[DFT-PBEsol] tetragonal ordered Cd₀.₂Hg₀.₈S (I4̄, no. 82): bulk modulus = 60 GPa
[DFT-HSE06] NbRu5 (Cmmm): bulk modulus = 311 GPa
[PET-MAD-S 1.6 (machine-learned potential)] rhombohedral Au₂LiZn₄ (R3̄m, no. 166): bulk modulus = 64 GPa
[PET-OMat-S (machine-learned potential)] tetragonal ordered VNi₂Al₀.₅Ga₂.₅ (I4/mmm, no. 139): bulk modulus = 148 GPa
[PET-MAD-S 1.6 (machine-learned potential)] rhombohedral ordered Na₀.₅Li₀.₅SnF₃ (R3, no. 146): bulk modulus = 20 GPa
[MACE-MPA-0 (machine-learned potential)] orthorhombic Cd₅AuAg₂ (Immm, no. 71) (remark: doubtful: it relaxed to a cell whose proportions differ from the given one's by over 8%): bulk modulus = 66 GPa
[DFT-PBEsol] Y3RhAl3Ge2 (P-62m): bulk modulus = 102 GPa
[DFT-PBEsol] orthorhombic Ca₂IrRhN₂ (Pmmm, no. 47): bulk modulus = 110 GPa
[DFT-PBEsol] rhombohedral Sc₂BiAsO₆ (R3m, no. 160): bulk modulus = 89 GPa
[DFT-PBEsol] orthorhombic ordered W₀.₅Mo₁.₅Ta₀.₅Nb₀.₅ (Cmm2, no. 35): bulk modulus = 256 GPa
[MACE-MPA-0 (machine-learned potential)] LaMg2Cu2 (I4/mmm): bulk modulus = 47 GPa
[DFT-PBEsol] Ti2TaAl5 (Pmm2): bulk modulus = 126 GPa
[DFT-HSE06] tetragonal BaFeRhP₂ (I4̄m2, no. 119): bulk modulus = 99 GPa
[DFT-PBEsol] Ta3TiRh4 (I4/mmm): bulk modulus = 248 GPa
[DFT-r2SCAN] triclinic ordered Ba₀.₅Ca₀.₅PAs (P1̄, no. 2): bulk modulus = 47 GPa
[DFT-PBEsol] orthorhombic Ru₅Pb₃ (Cmmm, no. 65): bulk modulus = 186 GPa
[DFT-PBEsol] tetragonal KBaSF (P4/nmm, no. 129): bulk modulus = 36 GPa
[DFT-PBEsol] thortveitite-type In₂Si₂O₇: bulk modulus = 162 GPa
[DFT-PBEsol] trigonal Li₂SiF₆ (P3̄1m, no. 162): bulk modulus = 65 GPa
[PET-OMAD-S (machine-learned potential)] monoclinic GeSi₅ (P2/m, no. 10): bulk modulus = 84 GPa
[DFT-PBEsol] tetragonal K₂ZnGeO₄ (I4̄, no. 82): bulk modulus = 61 GPa
[SevenNet-0 (machine-learned potential)] TaNbWMo (P4mm): bulk modulus = 238 GPa
[PET-OMAD-S (machine-learned potential)] monoclinic SnPbSi₂O₈ (C2/m, no. 12): bulk modulus = 217 GPa
[DFT-PBEsol] tetragonal ZnTi₂Mo (P4/mmm, no. 123): bulk modulus = 144 GPa